amorphous InGaZnO4 of low density (4.75 g/cm³), O atom (bonded to 2 In and 1 Ga; 2.82 Å from the defect) at an O vacancy holding one H (charge -1; as H on metal; the missing O was bonded to 2 In and 1 Ga; nearest metals Ga at 1.6 Å, In at 2.3 Å, Ga at 3.3 Å, In at 3.6 Å and In at 3.7 Å) by r2SCAN (remark: such values missed their lab check; a learned potential made the glass; metals trap two of the electrons, and in HSE06 such forms are almost never as stable as charge +1) -> nuclear quadrupole coupling constant C_Q of ¹⁷O 5.14 MHz, quadrupolar asymmetry parameter ηQ 0.68
a-SiO2 (4.1 OH/nm²), F atom (in a molecule with no bond to the surface; bonded to C; one of 3 alike) of intact adsorbed CF3COOH, coverage = 0.69/nm2 by PBEsol ΔSCF on r2SCAN+rVV10 geometries (remark: its lab check passed, but had no case like this; one small patch, and a learned potential made the glass; the surface is metastable, as it has a lower form) -> F 1s XPS binding energy referred to the vacuum level of the surface before adsorption and calibrated to a single measured peak 693.70 eV